Calculated properties

## hydroxylated α-Al2O3(0001), with 15.3 bridging OH per nm², reaction O-H* + Mn(iPr-amd)2 → O-Mn(iPr-amd)* + HiPr-amd (first ligand exchange; iPr-amd = N,N'-diisopropylacetamidinato), 1.37 nm² cell
ωB97M-V//r2SCAN+rVV10 results
remark: not checked against measurements; a bond of the adsorbed molecule has already changed
E_ads before reaction (negative = bound): -1.64 eV

## Mg diffusion along the Σ5 (210)[001] symmetric tilt grain boundary in fcc Al
DFT-PBEsol results
remark: the same calculation in r2SCAN missed its lab check
segregation energy relative to the most stable site in bulk Al (negative = favourable): -0.34 eV

## clean Sc2O3(111) surface of the bixbyite phase, ligand transfer O* + SOCl2 → O-SOCl* + Cl*, which hands Cl to a top Sc atom (originally bonded to 5 O), surface unit cell of 1.67 nm²
rev-vdW-DF2//r2SCAN+rVV10 results
remark: not checked against measurements; the ligand ends on another atom
E(product) − E(separated reactants): -2.77 eV
reaction energy ΔE = E(product) − E(separated reactants), most favorable site found: -2.97 eV

## N replacing O near the interface of SiO2 on the polar Al0.25Ga0.75N surfaces, 5.5 Å into the amorphous SiO2 from interface 2, the N face, (000-1), of Al0.25Ga0.75N against SiO2, at a site bonded to 2 Si, Fermi level at the VBM of Al0.25Ga0.75N, against N2 molecules and O2 molecules
DFT-HSE06 results
remark: one site in one model; not converged with the cell's size; an unsure charge correction; not checked against measurements
formation energy for a defect charge of +3: 1.30 eV

## diamond-cubic Ge [Fd-3m], Al on Ge's site next to In on Ge's site, net spin 1 μB at charge -1 and 0 μB at charge -2
DD-r2SCAN results
remark: the pair isn't bound at some charges
(-/2-) double acceptor level above the valence band: 0.41 eV
(-/2-) double acceptor level below the conduction band: 0.29 eV

## gas-phase dissociative ionization e⁻ + Mo(vtms)(CO)4 → Mo(vtms)(CO)3⁺ + CO + 2 e⁻, vtms: vinyltrimethylsilane
B2GP-PLYP-D3(BJ)//ωB97X-D3(BJ) results
remark: not checked against measurements; a structure keeps a stray imaginary mode
thermochemical onset at 0 K: 8.71 eV

## Ga2O3 (amorphous), Ga atom (with a share of the trapped electrons; neighbours O at 1.89, 1.98 and 2.02 Å; nearest metal Ga at 2.52 Å; 1.69 Å from the defect) at an O vacancy (charge 0; the missing O was bonded to 3 Ga; nearest metals Ga at 1.4 Å, Ga at 1.7 Å, Ga at 2.3 Å, Ga at 3.3 Å and Ga at 3.4 Å)
LAK ΔSCF on r2SCAN geometries results
remark: not checked against measurements; a learned potential made the glass; includes a lasting rearrangement of the glass
Ga 2p BE shift vs. mean Ga BE of the defect-free film: -0.67 eV

## purple gold [Fm-3m], free-standing wire, 0.96 nm across and running along [100],, 24-atom Al16Au8 repeat unit
DFT-r2SCAN results
fraction of bulk bonds broken in the ideal cut (bond cutoff 3.12 Å): 27 %
proportion of under-coordinated atoms in the unrelaxed, as-cut geometry: 75 %

## amorphous In-Ga-Zn oxide (In:Ga:Zn = 2:1:2), O atom (bonded to 3 In; 3.52 Å from the defect) at an O vacancy (charge 0; the missing O was bonded to 2 In and 1 Ga; nearest metals In at 1.5 Å, In at 2.0 Å, Ga at 2.1 Å, Ga at 3.2 Å and Zn at 3.4 Å)
HSE06 on r2SCAN geometries results
remark: such values missed their lab check; a learned potential made the glass
¹⁷O quadrupole coupling C_Q (eQV_zz/h): 4.62 MHz

## hexagonal germanium oxide, N_O-H_i associate, charge 0, atom: O with 2 Ge at 1.76 to 1.77 Å, 2.2 Å from the defect
HSE06 ΔSCF on r2SCAN geometries results
remark: such values missed their lab check
EB(O 1s) − EB(O 1s, perfect crystal): 0.14 eV

## clean Ru(0001), loss peak (mostly the symmetric C-H stretch of CH3 bonded to Si) in the infrared difference spectrum (after less before, reacting groups only, field normal to the surface, 20 cm-1 line width) of the step Cl* + SiMe3* → SiMe3Cl (earlier: SiMe3Cl dissociates at its bond to Cl), 1.0 nm² supercell
r2SCAN+rVV10 results
remark: not checked against measurements; the product may have lower forms
decrease in IR intensity per cell (single-line equivalent, matched by peak height): 9.8 km/mol

## rock salt AlN with Ca on 4.17% of the cation sites and Sn on 4.17% of the cation sites, stress-free, one quasi-random Al44Ca2Sn2N48 cell
DFT-PBEsol results
remark: the same calculation in r2SCAN+rVV10 missed its lab check
ΔE relative to wurtzite: 249.9 meV per formula unit

## initially bare Nb(110), after adsorbing 4.3 I per nm², reaction 1/2 I2(g) → I(surface), 0.92 nm² cell
RPBE//r2SCAN+rVV10 results
remark: r2SCAN+rVV10 missed its lab check
integral reaction energy at this coverage, averaged from zero coverage: -2.35 eV
mean reaction energy between 3.3 nm⁻² and this coverage: -2.14 eV

## wurtzite Al0.67Sc0.33N(0001) thin-film capacitor with its top and bottom Mo(110) electrodes shorted together, 8 cation planes thick, ordered alloy with zigzag chains of the rarer cation, bcc Mo strained to fit the film, single domain, with Mg in place of all the outermost cations at its top interface, polarized away from the top interface, at the interface that the polarization points toward
r2SCAN+rVV10 results
remark: not checked against measurements
N_contacts/A for Al(film)–Mo(electrode): 19.3 per nm²
min. contact length (film Al to electrode Mo): 2.76 Å
mean contact distance between the film's aluminum and the electrode's molybdenum atoms: 2.98 Å
N_contacts/A for Sc(film)–Mo(electrode): 15.7 per nm²
min. contact length (film Sc to electrode Mo): 2.77 Å
mean contact distance between the film's scandium and the electrode's molybdenum atoms: 3.43 Å

## Si0.5Ge0.5(100) passivated with OH on the Si end and H on the Ge end of every dimer, switching sides from one dimer to the next in the row, O atom (bonded to Ru, and to Si of the surface; one of 2 alike) of intact adsorbed RuO4, areal coverage of 0.82 per square nanometer
r2SCAN ΔSCF on r2SCAN+rVV10 geometries results
remark: not checked against measurements; one random arrangement of the alloy; at best metastable, as a reacted form is lower; a bond of the surface opens; less sure, as electrons probably drifted into a level that the hole pulls down
O 1s core-level shift (CLS) from the line of O bound to Ru in gas-phase RuO4: -4.40 eV
screening contribution to the O 1s binding energy shift with respect to O bound to Ru in gaseous RuO4: -1.86 eV

## elemental silicon [Fd-3m], Co_i at the undissociated 60° dislocation core, Burgers vector 1/2⟨110⟩, line along ⟨110⟩, glide plane (111), core structure: glide set, with a 5/7 ring and its core atoms paired along the line, one defect per 15.4 Å of line
HSE06 on r2SCAN geometries results
remark: the same calculation in r2SCAN missed its lab check
defect–dislocation binding energy at EF = EV + 0.23 eV, positive for attraction: 0.22 eV
defect–dislocation binding energy at EF = EV + 0.73 eV, positive for attraction: 0.22 eV

## gaseous SbCl3(py), name: trichloro(pyridine)antimony
G0W0@ωB97X-D3(BJ)//ωB97X-D3(BJ) results
remark: not checked against measurements
ionisation energy of occupied level 2, counted from the highest, degenerate levels grouped: 10.4 eV
ionisation energy of occupied level 3, counted from the highest, degenerate levels grouped: 10.7 eV
ionisation energy of occupied level 4, counted from the highest, degenerate levels grouped: 11.0 eV
ionisation energy of occupied level 5, counted from the highest, degenerate levels grouped: 11.1 eV
ionisation energy of occupied level 6, counted from the highest, degenerate levels grouped: 11.2 eV
ionisation energy of occupied level 7, counted from the highest, degenerate levels grouped: 11.7 eV

## amorphous In-Ga-Zn oxide (In:Ga:Zn = 1:3:6), Ga atom (bonded to 4 O; 3.47 Å from the defect) at interstitial H (charge -1; as a hydroxyl; nearest metals Zn at 2.2 Å, Zn at 2.4 Å, Ga at 2.4 Å, Zn at 2.7 Å and Zn at 2.8 Å)
LAK on r2SCAN geometries results
remark: such values missed their lab check; a learned potential made the glass; metals trap two of the electrons, and in HSE06 such forms are almost never as stable as charge +1; includes a lasting rearrangement of the glass
C_Q (e²qQ/h) of ⁷¹Ga: 16.1 MHz

## amorphous In-Ga-O with In:Ga = 1:5, Ga atom (bonded to 5 O at 1.89 to 2.00 Å), pristine, quenched model 6
DFT-r2SCAN results
remark: such values missed their lab check; a learned potential made the glass
C_Q (e²qQ/h) of ⁷¹Ga: 13.0 MHz
electric field gradient asymmetry parameter: 0.19

## short-circuited Mo(110)/Hf0.5Zr0.5O2(001)/Mo(110) capacitor with a polar Pca2_1 film, 8 cation planes thick, ordered alloy, bcc Mo strained to fit the film, abrupt single-domain model, polarization counted from cubic fluorite, with 1/2 O removed and 1/2 F added for each outermost cation at its top interface, polarized toward the top interface
LDA on r2SCAN+rVV10 geometries results
remark: not checked against measurements
n-type Schottky barrier shift at the top interface with respect to the stoichiometric case: 0.13 eV

## YF3(010) with one added YF3 unit, reaction Y(acac)2* + F* + Sn(acac)2(g) → Y(acac)3* + SnF(acac)(g) at the added Y atom (originally bonded to 6 F), surface unit cell of 1.66 nm²
r2SCAN+rVV10 results
remark: not checked against measurements
ΔE of ligand uptake: -0.06 eV

## clean Cu(110), reaction H2 → H* + H* (dissociative adsorption), surface cell area 1.08 nm²
rev-vdW-DF2//r2SCAN+rVV10 results
remark: not checked against measurements
E_ads before reaction (negative = bound): -0.02 eV
energy of the product relative to the separated reactants: -0.31 eV

## substitutional C on an O site with added H near the amorphous Al2O3/amorphous InGaZn4O7 interface, within non-crystalline InGaZn4O7, 6.6 Å from interface no. 1
DFT-HSE06 results
remark: one site in one model; a nearby site is lower; a lower state of another sort isn't counted; includes a wider rearrangement of the stack; an unsure charge correction; the passivant doesn't stay bonded at the defect; its depth differs with its charge; not checked against measurements
H dissociation energy to interstitial H 6.9 Å into a-InGaZn4O7, EF at the VBM of a-InGaZn4O7: -0.43 eV
H binding energy relative to interstitial H 6.9 Å into a-InGaZn4O7, positive if bound, EF at midgap of a-InGaZn4O7: -0.43 eV

## cobalt metal [P63/mmc], decohesion at a (0001) layer of tantalum atoms substituting for cobalt, Ta coverage 4.78 atoms nm⁻² or 1 per 4 primitive 1×1 cells, no net cell charge, cleavage through a 1.98 Å interlayer gap, Ta on the relaxed free surface after separation
DFT-PBEsol results
E_vac − EF (of the face with Ta): 4.91 eV